First-principles data

Ho2 Se3 (No. 70) by r²SCAN+rVV10 and r²SCAN => Fröhlich electron-phonon coupling parameter for holes 1.67, polaron binding energy E$_{p}$ (holes) 43 meV, m* (hole polaron) 0.96 mₑ, averaged LO-phonon energy E$_{LO}$ 25 meV